Computed values

Sr2TeBr2 (P-3m1), (11-20) surface plane, t_film = 7.1 Å
functional: DFT-HSE06
ionization potential (IP): 5.04 eV

Nb4BSi (P4/mcc), (101) surface plane, t_film = 7.6 Å
functional: MGGAC
E_vac − E_F: 3.60 eV